Calculated properties

Compound; Space group; System; Method; Result
Ta5NbTe8; Pm; -; PET-OMat-S (machine-learned potential); bulk modulus 61 GPa
Ti3SnC; C2/m, monoclinic; vanadium dopant on a titanium site (site 2 of 2), 1 out of 18; r²SCAN+SOC; density of states within about 0.4 eV of the Fermi level 0.884 states/eV per atom